[r2SCAN+U] FeGeLa2O6 in P-1: magnetization M = 0.00 μB per atom
[r²SCAN] CaO6SnTe in P-31c: electron effective mass for density of states calculations = 0.44 m₀, effective density of states for electrons at T = 300 K = 7.2e+18 cm^-3, energy offset of the second conduction band from the first = 0.87 eV, effective hole mass = 5.1 m₀, valence band DOS mass = 7.7 m₀, effective valence band density of states (300 K) = 5.3e+20 cm^-3
[r2SCAN+rVV10 shifted to the HSE06 gap] C12H8N4O14Pr2 in C2/c: index of refraction at 9° to the a-axis for a wavelength of 589 nm = 1.59, b-axis refractive index at 589 nm = 1.77, refractive index at 589 nm approximately along c* = 1.83
[r²SCAN] Mg2NbRh2 in Cmmm: dNN(Nb–Rh) = 2.71 Å, dNN(Mg–Rh) = 2.72 Å
[r²SCAN] CdNaP in Pnma: stiffness matrix element C44 = 29.7 GPa, stiffness matrix element C55 = 29.4 GPa, stiffness matrix element C66 = 17.5 GPa
[HSE06] C5H8N2O3 in P21: calculated band-gap energy = 6.00 eV
[r²SCAN] Ca3CuIn3Sn2 in P-62m: Bader volume averaged over Ca sites = 15.0 Å³, Bader volume averaged over Cu sites = 21.7 Å³, Bader volume averaged over In sites = 28.3 Å³, Bader volume averaged over Sn sites = 38.2 Å³
[r²SCAN] FeZn3 in P4/mmm: volume per atom = 13.3 Å^3/atom